Calculated properties

clean Ru(0001) compared with amorphous Al₂O₃ with an OH density of 7.2 nm⁻², initial uptake of (1,3-cyclohexadiene)(p-cymene)ruthenium with no inhibitor, precursor partial pressure 10 Pa
functional: transition-state theory on optB88-vdW//r2SCAN+rVV10 (no better than guessing on published processes)
remark: r2SCAN+rVV10 missed its lab check on sticking probabilities; first steps on ideal surfaces, not a film's selectivity; one patch of a glass that a learned potential made; the limits are for a further step that takes 1 s or no time; the slab has a lower form; this approach missed its lab check on selectivity; uptake on Al2O3 may be too low; uptake on Ru(0001) may be too high
lower bound on the uptake rate on Ru(0001) relative to that on Al₂O₃ at 150 °C, as log10: 0.0
lower bound on the uptake rate on Ru(0001) relative to that on Al₂O₃ at 250 °C, as log10: 2.7
lower bound on the uptake rate on Ru(0001) relative to that on Al₂O₃ at 350 °C, as log10: 3.4
orders of magnitude by which uptake on Ru(0001) is faster than on Al₂O₃ at 150 °C, upper limit: 11.4
orders of magnitude by which uptake on Ru(0001) is faster than on Al₂O₃ at 250 °C, upper limit: 13.0
orders of magnitude by which uptake on Ru(0001) is faster than on Al₂O₃ at 350 °C, upper limit: 14.2